According to HSE06+BSE, scandium niobate (Pnc2, No. 30) (constrained to the AlNbO4 lattice) has a binding energy of the lowest direct exciton of 0.455 eV and a refractive index at 589 nm with excitons of 2.407.
According to PBEsol, SrMgIn2Zn2 (P-3m1) has a lowest optical phonon at the zone centre (negative if imaginary) of 44.39 cm⁻¹.
At the BLYP level, K2MgI4 (I4/mmm, No. 139) shows a formation energy of -1.36 eV/atom.
According to HSE12s, Ca2P (Pnnm, No. 58) has a calculated band gap of 0.00 eV.
According to LDA, ordered KNaSe0.5Te0.5 (P4mm, No. 99) has a mean electron effective mass of 0.22 m_e.
According to PET-OMAD-S (machine-learned potential), B1 scandium monosulfide has a longitudinal speed of sound in a polycrystal of 6.976 km/s, a transverse speed of sound in a polycrystal of 3.941 km/s and an elastic Debye temperature of 507.3 K.
At the r²SCAN level, Ba3Al2Zn (P4/mmm, No. 123) shows a density of states within about 0.2 eV of the Fermi level of 0.808 states/eV per atom, a Drude plasma energy (mean over directions) of 3.893 eV, a Drude plasma energy (in the basal plane) of 4.044 eV, a Drude plasma energy (along c) of 3.572 eV, a resistivity times mean free path, ρλ (mean over directions) of 17.66 10⁻¹⁶ Ω m² and a resistivity times mean free path, ρλ (in the basal plane) of 15.96 10⁻¹⁶ Ω m².
At the LDA level, Ta5Rh (P4/mmm, No. 123) ((001) biaxial strain, ε = -2%) shows a density of states within about 0.2 eV of the Fermi level of 0.811 states/eV per atom.